First-principles data

1. ordered GeS0.5Te0.5 (R3m), ε_biax = +1.5% in the (0001) plane, all other strains zero: optB88-vdW (remark: without LO-TO splitting) highest phonon wavenumber at q = 0 (without LO–TO splitting) 213 cm-1
2. HfMo4N2Si (P-6m2): SevenNet-0 (machine-learned potential) (remark: without LO-TO splitting) highest phonon wavenumber at q = 0 (without LO–TO splitting) 468 cm-1
3. PtRh2V3 (P4/mmm): PBEsol (remark: without LO-TO splitting) highest phonon wavenumber at q = 0 (without LO–TO splitting) 290 cm-1
4. Hf2LiO6Sc (R3): PBEsol (remark: without LO-TO splitting) highest phonon wavenumber at q = 0 (without LO–TO splitting) 768 cm-1